Computed values

According to optB88-vdW//r2SCAN+rVV10, the reaction O-H* + AlEt3 → O-AlEt2* + C2H6 (AlEt3 = triethylaluminium) at a full inhibitor layer of (dimethylamino)trimethylsilane (bound by SiMe3(NMe2) + H* → SiC3H9* + C2H7N; 0.7 per nm²) on model SiOCH: methylated a-SiO2, 2.8 Si-CH3 nm⁻², 1.4 OH nm⁻² (surface cell area 1.45 nm²) (remark: not checked against measurements; one patch of a glass that a learned potential made; the slab may have a lower form) has an E_TS − E(separated reactants) of 0.39 eV, an activation barrier from the adsorbed state of 1.32 eV, a change in transition-state energy on inhibition, inhibited minus uninhibited, most favourable site on each surface of 1.31 eV, a reaction energy before product desorption, relative to the separated reactants of -1.91 eV and a reaction energy between isolated reactants and isolated products of -1.45 eV. According to HSE06-D3(BJ)//r2SCAN+rVV10, the reaction [C2H3O2]* + WF6 → F* + [C2H3O2]WF5* at a full inhibitor layer of acetic acid (bound by AcOH + OH* → C2H3O2* + H2O; 5.4 per nm²), less one molecule per cell, on amorphous Al2O3 surface with an OH density of 7.2 nm⁻² (surface cell area 1.11 nm²) (remark: not checked against measurements; one patch of a glass that a learned potential made; the reference layer relaxed to a lower form; the slab has a lower form) has an E_TS − E(separated reactants) of 0.22 eV, an activation barrier from the adsorbed state of 0.80 eV and a reaction energy before product desorption, relative to the separated reactants of -0.03 eV.